DFT results

Task: estimate the r2SCAN+rVV10 result for a C atom (in C11H20O2; bonded to O and 2 C, and to C of the surface) of reacted 2,2,6,6-tetramethyl-3,5-heptanedione (enol) (turned into C12H23O2 (with CH3 from the slab, on Si)) on CH3-functionalized a-SiO2 with 4.1 Si-CH3 sites per nm² (adsorption density 0.34 nm⁻²) (remark: one small patch, and a learned potential made the glass; other products may be lower).
Answer: d(C–O) 1.45 Å, lower end of the C–C bond-length range 1.51 Å, maximum C–C bond length 1.57 Å, d(C–C) to the surface 1.52 Å and height above the topmost non-hydrogen atom of the adsorbate-free surface 0.5 Å

Q: What does PBEsol at r2SCAN's lattice give for the carbon-yttrium pair (C_{O}–Y_{Hf}) in monoclinic HfO2 (defect charge 0, O site with CN = 3, C1 point symmetry)?
A: The C–O bond length at the defect is 1.457 Å.

Q: What does r2SCAN+rVV10 give for a C atom (in C5O5W; bonded to O and W; one of 5 alike) of reacted W(CO)6 (split into C5O5W (on Mo and O) and CO (on Mo)) on 0.5 ML O(3-fold hollow)/Mo(110)-(2×1) (adsorption density 0.89 nm⁻²) (remark: other products may be lower)?
A: The d(C–O) is 1.14 Å, the d(C–W) is 2.08 Å and the height above the topmost non-hydrogen atom of the adsorbate-free surface is 2.6 Å.

Task: estimate the r2SCAN+rVV10 result for a C atom (in CO; bonded to O, and to Ru of the surface) of reacted Cr(CO)6 (split into C5CrO5 (on Ru) and CO (on Ru)) on Ru(0001)-(2×2) with 0.25 ML of O in hcp sites (adsorption density 0.99 nm⁻²) (remark: other products may be lower).
Answer: d(C–O) 1.15 Å, bond length between adsorbate C and surface Ru 1.89 Å and height above the topmost non-hydrogen atom of the adsorbate-free surface 0.7 Å